Simulation summary

- interstitial H near the interface of amorphous Al2O3 on amorphous SiO2, 1.5 Å into the amorphous Al2O3 from interface 1, bonded to 1 O at charge +1, bonded to 2 Al at charge -1, Fermi level at the VBM of amorphous Al2O3, against H2 molecules: HSE06 (remark: one site in one model; the H stays a proton, with its electrons on the stack's own atoms; not checked against measurements) formation energy of the defect with charge q = 0 2.24 eV
- dissociation of adsorbed Rh(chd) into adsorbed Rh(cyclo[CH₂CHCHCHCHCH]) and adsorbed H on Rh(211), chd: 1,3-cyclohexadiene: harmonic transition-state theory on optB88-vdW//rev-vdW-DF2 (remark: the same calculation in rev-vdW-DF2 missed its lab check on barriers; an adsorbate's ring lies on the surface, and has nearly left its metal) log10 of the backward rate constant in site⁻¹ s⁻¹ at 300 °C and unit coverages 6.5
- amorphous In-Ga-Zn-O (In:Ga:Zn = 1:1:2), O atom (bonded to 1 In, 1 Ga and 1 Zn; 3.61 Å from the defect) at an O vacancy (charge 0; the missing O was bonded to 2 Ga and 1 Zn; nearest metals Zn at 1.5 Å, Ga at 1.8 Å, Ga at 2.1 Å, Zn at 3.1 Å and Zn at 3.3 Å): LAK on r2SCAN geometries (remark: such values missed their lab check; a learned potential made the glass; includes a lasting rearrangement of the glass) ¹⁷O quadrupole coupling constant (C_Q) -3.45 MHz
- clean Co(0001) surface after uptake of 6.3 H atoms/nm², 0.63 nm² surface cell: r2SCAN+rVV10 mean net atomic charge (Bader) before modification, surface Co that gains 1 added H neighbours -0.02 e, final-state mean Bader charge of surface cobalt bonded to 1 added H 0.08 e, initial mean bond distance to back-bonded Co neighbors, intact bonds, for surface Co that takes up 1 added H 2.442 Å, dbb(Co–Co), mean over intact back bonds, after modification, surface Co bonded to 1 added H 2.447 Å
- 4H-silicon carbide, (Be_Si–N_C) defect complex, 4H polytype, charge 0, spin 1/2, on the hexagonal site of C and the hexagonal site of Si, about Cs symmetry, nucleus: N with 3 Si at 1.85 Å and 1 Be at 1.89 Å, part of the defect, 3.25 Å from the atom with the most spin: DD-PBE0 on HSE06 geometries ¹⁴N Fermi contact hyperfine constant 0.10 MHz, axial part b of the ¹⁴N hyperfine interaction (A∥ = a_iso + 2b) 0.58 MHz, ¹⁴N nuclear quadrupole coupling constant -1.16 MHz, site spin magnetisation (Voronoi-cell integration) 0.009 electrons
- one HF molecule on suspended monolayer h-BN containing a four-atom pore of one N and its three neighbours, edged by 6 atoms each terminated with one H, permeation TS: r2SCAN+rVV10 (remark: within the noise) imag. freq. along the path (fixed sheet) 42 cm^-1
- Cl-modified Si(100) (8.5 Cl atoms/nm² added to the clean p(2×2) buckled-dimer surface), recoil ejection of SiCl2 from the surface, T = 0 K, supercell area 1.18 nm², outward normal recoil of the whole SiCl₂ species, with its Si atom 3.57 Å deeper than the topmost atom and 2 Si–Si bonds to the surface: r²SCAN (remark: this method missed its lab check on differences between elements' cohesive energies) unrelaxed removal energy of neutral SiCl₂ (all atoms fixed) 3.75 eV
- monoclinic zirconium oxide, Ag_Zr, spin-polarized, total moment 1 μB at charge state 0 and 0 μB at charge state -1: HISS + one-dimensional multiphonon theory with HSE06 coupling (remark: one charge is never the lowest (negative U); the same atoms are lower as another defect; the host also self-traps holes; from an extrapolated curve; near or past the s-wave limit, so it only shows fast capture; such values missed their lab check badly, and real capture can be far faster) direct non-radiative multiphonon capture cross-section for holes at 300 K, defect initially in charge state -1 1.5e-14 cm²
- transition state of the gas-phase ligand exchange Rh(C2H4)2(acac) + AlCl3 → Rh(C2H4)2Cl + Al(acac)Cl2, singlet path, step 2 of 2; acac: acetylacetonate: ωB97X-D3(BJ) magnitude of the imaginary vibrational frequency 29 cm^-1, q_Hirshfeld (first reactant fragment) 0.32 e
- missing N atom with added O near the SiO₂/Si₃N₄ interface, z = 0.7 Å into amorphous Si₃N₄, with z = 0 at interface 1: HISS (remark: one site in one model; shallow levels aren't counted) stable charge state q at EF = EV (amorphous Si₃N₄) 1 e, stable charge state at the CBM of amorphous Si₃N₄ -1 e
- amorphous In-Zn-O with In:Zn = 2:1, In atom (bonded to 6 O; 3.50 Å from the defect) at an O vacancy holding one H (charge -1; as H on metal; the missing O was bonded to 3 In; nearest metals In at 1.7 Å, In at 2.3 Å, In at 2.5 Å, In at 3.0 Å and In at 3.0 Å): LAK on r2SCAN geometries (remark: such values missed their lab check, which had only other elements; a learned potential made the glass; the structure isn't a minimum in HSE06; it may ionize in a larger cell; metals trap two of the electrons, and in HSE06 such forms are almost never as stable as charge +1; the sign means little, as η is near 1) ¹¹⁵In nuclear quadrupole coupling constant (C_Q) -239 MHz
- tetragonal P42/nmc HfO₂ (100) film sandwiched between Ru(0001) electrodes under short-circuit conditions, 8 cation planes thick, clamped to the polar phase's lattice, pseudocubic indices, fourfold axis in the plane along the polar phase's long axis, hcp Ru strained to fit the film, abrupt single-domain model: PBEsol on r2SCAN+rVV10 geometries (remark: the same calculation in HSE06 missed its lab check; the electrode is strained by up to 6.4%; the film's middle turned polar) conduction band offset from the electrode Fermi level, mean of both interfaces 1.98 eV, ΦBp (mean of top and bottom interfaces) 2.35 eV
- α-quartz SiO₂(101̄0) carrying 7.6 nm⁻² of vicinal silanols, Si atom (in SiH3; bonded to 3 H, and to O of the surface) of the adsorbed product of the step O-H* + SiH3(NiPr2) → O-SiH3* + HNiPr2, adsorbed at a surface density of 0.76 × 10¹⁴ per cm²: r2SCAN+rVV10 (remark: the product may have lower forms) distance from Si to its nearest bonded H neighbour 1.47 Å, d_max(Si–H) 1.48 Å, r(Si_ads–O_surf) 1.67 Å, perpendicular height above the outermost heavy atom of the adsorbate-free substrate 1.3 Å
- the reaction dmap* → CH3N(CH3)CH2C(CH3)O* + H* on Ni-terminated δ-Ni2Si(100) (axes b < a < c) precovered with 15.3 Si per nm², 1.05 nm² cell, dmap: 1-dimethylamino-2-propoxide: harmonic transition-state theory on optB88-vdW//rev-vdW-DF2 (remark: the same calculation in rev-vdW-DF2 missed its lab check on clean surfaces' barriers; the surface itself rearranges; a structure isn't fully relaxed) log10 of the backward rate constant in site⁻¹ s⁻¹ at 300 °C and unit coverages -3.3
- orthorhombic Hf0.5Zr0.5O2(100) on amorphous Al2O3, O atom (bonded to 3 Al at 1.77 to 1.85 Å; 2.7 Å from the defect's centre; 2.4 Å into the amorphous Al2O3 from the interface) at an O vacancy (charge -1; spin moment 1 μB; at the interface) in a stack: r2SCAN ΔSCF on HSE06 geometries (remark: atoms' shifts narrowly missed their lab check; one small model of the interface; the alloy is an ordered stand-in; the mean of any spin-split line) O 1s CLS vs. the same atom with the defect absent -0.38 eV
- β-Si3N4(0001) with 6.0 NH2 and 6.0 NH per nm², band of the rock of NH2 bonded to Si (one mode per cell) at the reacting site after the step N-HfCl3* + N2H4 → N-HfCl2(NHNH2)* + HCl (earlier: HfCl4 binds at N-H and loses Cl as HCl), 1.5 nm² cell: r2SCAN+rVV10 (remark: such values missed their lab check in r2SCAN+rVV10; the product may have lower forms; less sure, as it couples to atoms that were held) ω_harm 850 cm^-1, harmonic band position after H → D exchange 699 cm^-1
- the gas-phase ligand exchange WH3Br2 + BH3 → WH4Br + BH2Br: collision-limit rate theory on ωB97M-V//ωB97X-D3(BJ) (remark: not checked against measurements; no saddle was found, and the real rate may be far lower; one step's saddle wasn't found in DFT; the pair may be trapped as a complex; strong spin-orbit coupling is left out) log10 per-collision reaction probability (upper bound, 100 °C, high-pressure limit) -8.6, log10 per-collision reaction probability (upper bound, 200 °C, high-pressure limit) -6.6, log10 per-collision reaction probability (upper bound, 300 °C, high-pressure limit) -5.3, log10 per-collision reaction probability (upper bound, 400 °C, high-pressure limit) -4.4
- amorphous In-Ga-Zn oxide (In:Ga:Zn = 5:1:3), O atom (bonded to 1 In and 3 Zn; 2.91 Å from the defect) at interstitial H (charge -1; as a hydroxyl; nearest metals Zn at 2.5 Å, Zn at 2.8 Å, In at 2.8 Å, In at 2.8 Å and Zn at 2.8 Å): HSE06 on r2SCAN geometries (remark: such values missed their lab check; a learned potential made the glass; it may ionize in a larger cell; metals trap two of the electrons, and in HSE06 such forms are almost never as stable as charge +1; includes a lasting rearrangement of the glass) ¹⁷O quadrupole coupling constant (C_Q) 2.02 MHz
- reaction 6 AlH3(N(CH3)3)(g) + 1/3 Ru3(CO)12(g) → RuAl6(s) + 6 N(CH3)3(g) + 4 CO(g) + 9 H2(g): optB88-vdW//rev-vdW-DF2 (remark: this method missed its lab check, putting depositions too far uphill) reaction energy (electronic) 2.19 eV, ΔG_rxn (200 °C, each gas at 1 bar) -6.00 eV, ΔG_rxn (300 °C, each gas at 1 bar) -7.58 eV, ΔG_rxn (400 °C, each gas at 1 bar) -9.16 eV
- interstitial Ni in OSG (SiCOH) (a quarter of bridging linkages CH₂), midgap Fermi level: DD-PBE0 on r2SCAN geometries (remark: not checked against measurements; the glass is a bond-switching model) q of the most stable charge state 1 e
- the reaction SiH3CH3* → SiH2CH3* + H* on Si-terminated PtSi(011) (axes b < a < c) precovered with 17.7 Pt per nm², 1.58 nm² cell: RPBE//rev-vdW-DF2 (remark: an adsorbed state may be short-lived; no saddle was found on the path; the top lies below the separated reactants or products) proposed-path E_max relative to infinitely separated product adsorbates 0.86 eV
- Al_W substitutional defect in amorphous W₆₄B₂₀N₁₆, averaged over sites: r²SCAN (remark: not checked against measurements; a learned potential made the glass; only 2 sites gave a value; sites were chosen for an easy hop of the host's atom) attractive interaction energy with a neighbouring W vacancy (negative if repulsive) 0.13 eV
- hexagonal gallium(III) nitride, (F_N–Mn_Ga) defect complex, charge +1, spin 5/2, about Cs symmetry, nucleus: Ga with 4 N at 1.92 to 1.96 Å, 3.08 Å from the atom with the most spin, mean of 2 alike: PBEsol on HSE06 geometries (remark: the sign means little, as η is near 1) ⁶⁹Ga quadrupolar coupling constant CQ -5.07 MHz
- Si nitride Si-N bond cleavage by H₂F₃⁻ (Si(NHSiH₃)(OH)₂-NHSiH₃ cluster, aqueous phase), with 3 extra explicit water molecules and 1 M etchant, via an associative route: ωB97M-V/C-PCM//B3LYP-D4 (remark: this method missed its lab check) Gibbs energy change ΔG for forming the prereaction complex from the separated reactants at 25 °C 15.7 kJ mol⁻¹, ΔG‡(TS1) vs. separated reactants (Si–F formation + H transfer, 25 °C) 58.9 kJ mol⁻¹, ΔG(INT) vs. separated reactants (adduct, 25 °C) -4.6 kJ mol⁻¹, Gibbs energy of the Si–N cleavage transition state (TS2) at 25 °C measured from the reactants at infinite separation 2.8 kJ mol⁻¹, ΔG(separated reactants → product complex) at 25 °C -37.7 kJ mol⁻¹